First-principles data

With MN15, we obtain for SnCuF6 (space group No. 2) (uniaxial strain ε = -3% along [010]) a theoretical bandgap energy of 6.68 eV. With HSE, we obtain for CdB2SiO6 (space group No. 148) a theoretical bandgap energy of 6.16 eV. With HSE, we obtain for ordered Cs0.5Rb0.5LiZnO2 (space group No. 21) (uniaxial strain ε = -1% along [001]) a theoretical bandgap energy of 4.05 eV. Calculations on BaAs (space group C2/m) (on the lattice of BaP) with GGA-PBEsol yield a theoretical bandgap energy of 0.00 eV. With CAM-B3LYP, we obtain for ordered In0.25Ga0.75Se0.875S0.125 (space group No. 156) (under biaxial strain of +0.5% in the (0001) plane) a theoretical bandgap energy of 3.84 eV. With HISS, we obtain for Al3CuNbTa (space group No. 160) a theoretical bandgap energy of 0.00 eV. Calculations on Al3W8C (space group No. 89) with HSE yield a theoretical bandgap energy of 0.00 eV. Calculations on ScTiZr6Cu4 (space group I4mm) with HSEsol yield a theoretical bandgap energy of 0.00 eV. With HSE, we obtain for RuTi3CN (space group No. 44) a theoretical bandgap energy of 0.00 eV. Calculations on MgTe (space group No. 36) with DFT-LDA yield a theoretical bandgap energy of 2.58 eV. In the lab, MgTe (phase not stated) shows a band gap of 3.5 eV (approximate value). With HSE, we obtain for TiAgNaRb2S4 (space group No. 21) (constrained to the Rb2NaAgTiSe4 lattice) a theoretical bandgap energy of 2.94 eV. With HSE03, we obtain for ordered Mg0.25Hg0.25Zn0.5Se (space group No. 156) a theoretical bandgap energy of 1.14 eV.